Simulation summary

formula & symmetry & functional & result \\
\hline
Rh2VO6 & P321 & r²SCAN & average net Bader charge per Rh atom 1.62 e; average net Bader charge per V atom 2.31 e; average net Bader charge per O atom -0.92 e \\
CsPaWO6 & Imma & r²SCAN & average net Bader charge per Cs atom 0.92 e; average net Bader charge per Pa atom 3.02 e; average net Bader charge per W atom 3.21 e; average net Bader charge per O atom -1.19 e \\
silver gold telluride Ag4AuTe5 & #87 & r²SCAN+rVV10 & average net Bader charge per Ag atom 0.18 e; average net Bader charge per Au atom -0.21 e; average net Bader charge per Te atom -0.10 e \\
ScGaSn2 & P4/mmm & r²SCAN & average net Bader charge per Sc atom 1.45 e; average net Bader charge per Ga atom -0.41 e; average net Bader charge per Sn atom -0.52 e \\
silver magnesium gallium sulfide Ag2MgGaS4 & #82 & r²SCAN & average net Bader charge per Ag atom 0.49 e; average net Bader charge per Mg atom 1.67 e; average net Bader charge per Ga atom 1.32 e; average net Bader charge per S atom -0.99 e \\
FrRbTe5 & Cm & r²SCAN+rVV10 & average net Bader charge per Fr atom 0.76 e; average net Bader charge per Rb atom 0.81 e; average net Bader charge per Te atom -0.31 e \\
radium lead selenide RaPb4Se5 & #71 & r²SCAN+rVV10 & average net Bader charge per Ra atom 1.45 e; average net Bader charge per Pb atom 0.95 e; average net Bader charge per Se atom -1.05 e \\
Ag3Ni2O4 & P63/mmc & r²SCAN & average net Bader charge per Ag atom 0.40 e; average net Bader charge per Ni atom 1.42 e; average net Bader charge per O atom -1.01 e \\
RaSrAmSbO6 & #2 & r²SCAN & average net Bader charge per Ra atom 1.60 e; average net Bader charge per Sr atom 1.64 e; average net Bader charge per Am atom 2.05 e; average net Bader charge per Sb atom 3.00 e; average net Bader charge per O atom -1.38 e \\
YNiAu intermetallic & #12 & r²SCAN & average net Bader charge per Y atom 1.72 e; average net Bader charge per Ni atom -0.64 e; average net Bader charge per Au atom -1.08 e \\
PdAg4Au4 intermetallic & #139 & r²SCAN & average net Bader charge per Pd atom -0.09 e; average net Bader charge per Ag atom 0.21 e; average net Bader charge per Au atom -0.19 e \\
C16H13ClN2O3 & Cc & r²SCAN+rVV10 & average net Bader charge per C atom 0.19 e; average net Bader charge per H atom 0.19 e; average net Bader charge per O atom -1.22 e; average net Bader charge per N atom -0.84 e; average net Bader charge per Cl atom -0.26 e \\
BaCa3Zn2 intermetallic & #99 & r²SCAN & average net Bader charge per Ba atom 0.76 e; average net Bader charge per Ca atom 1.06 e; average net Bader charge per Zn atom -1.97 e \\
yttrium magnesium carbide Y3MgC3 & #51 & r²SCAN+rVV10 & average net Bader charge per Y atom 1.67 e; average net Bader charge per Mg atom -0.17 e; average net Bader charge per C atom -1.62 e \\
GaMo4Se8 & Imm2 & r²SCAN & average net Bader charge per Ga atom 1.05 e; average net Bader charge per Mo atom 1.05 e; average net Bader charge per Se atom -0.66 e \\
Rb3Pd2O6 & R-3 & r²SCAN & average net Bader charge per Rb atom 0.87 e; average net Bader charge per Pd atom 1.49 e; average net Bader charge per O atom -0.93 e \\
La2Ru2B2C & #12 & r²SCAN & average net Bader charge per La atom 1.54 e; average net Bader charge per Ru atom -0.29 e; average net Bader charge per B atom -0.64 e; average net Bader charge per C atom -1.22 e \\
Ca2Pd4As3P & #115 & r²SCAN & average net Bader charge per Ca atom 1.46 e; average net Bader charge per Pd atom -0.38 e; average net Bader charge per As atom -0.33 e; average net Bader charge per P atom -0.40 e \\
Co2TaGa intermetallic & #225 & r²SCAN & average net Bader charge per Co atom -0.60 e; average net Bader charge per Ta atom 1.15 e; average net Bader charge per Ga atom 0.05 e \\
Mg4PdPt3 intermetallic & #166 & r²SCAN & average net Bader charge per Mg atom 1.62 e; average net Bader charge per Pd atom -1.16 e; average net Bader charge per Pt atom -1.78 e \\
Co(AsF6)2 (cobalt(II) hexafluoroarsenate) & #2 & r²SCAN+U+rVV10 & average net Bader charge per Co atom 1.62 e; average net Bader charge per As atom 3.26 e; average net Bader charge per F atom -0.68 e \\
strontium iridium germanide SrIr3Ge2 & #191 & r²SCAN & average net Bader charge per Sr atom 1.44 e; average net Bader charge per Ir atom -0.75 e; average net Bader charge per Ge atom 0.41 e \\
V4GaSiN2 & P-6m2 & r²SCAN & average net Bader charge per V atom 1.21 e; average net Bader charge per Ga atom -0.63 e; average net Bader charge per Si atom -0.81 e; average net Bader charge per N atom -1.70 e \\
Cs5IBr4 & I4/mmm & r²SCAN+rVV10 & average net Bader charge per Cs atom 0.83 e; average net Bader charge per I atom -0.79 e; average net Bader charge per Br atom -0.84 e \\
YRuSb2 & P4/nmm & r²SCAN & average net Bader charge per Y atom 1.72 e; average net Bader charge per Ru atom -0.75 e; average net Bader charge per Sb atom -0.49 e \\
hafnium titanium tin carbide HfTiSnC & #164 & r²SCAN & average net Bader charge per Hf atom 1.60 e; average net Bader charge per Ti atom 1.50 e; average net Bader charge per Sn atom -0.92 e; average net Bader charge per C atom -2.19 e \\
yttrium scandium gold silicide YSc2Au4Si4 & #71 & r²SCAN & average net Bader charge per Y atom 1.70 e; average net Bader charge per Sc atom 1.60 e; average net Bader charge per Au atom -1.06 e; average net Bader charge per Si atom -0.17 e \\
lead lutetium fluoride PbLu2F8 & #12 & r²SCAN & average net Bader charge per Pb atom 1.67 e; average net Bader charge per Lu atom 2.38 e; average net Bader charge per F atom -0.80 e \\
Pd6GeSb2 & #189 & r²SCAN & average net Bader charge per Pd atom -0.23 e; average net Bader charge per Ge atom 0.46 e; average net Bader charge per Sb atom 0.46 e \\
YFe6Zn6 intermetallic & #71 & r²SCAN & average net Bader charge per Y atom 1.68 e; average net Bader charge per Fe atom -0.11 e; average net Bader charge per Zn atom -0.17 e \\
PtSiAs & Pbca & r²SCAN & average net Bader charge per Pt atom -1.11 e; average net Bader charge per Si atom 1.32 e; average net Bader charge per As atom -0.21 e \\
Mn3Ru4Ga intermetallic & #47 & r²SCAN & average net Bader charge per Mn atom 0.72 e; average net Bader charge per Ru atom -0.64 e; average net Bader charge per Ga atom 0.42 e \\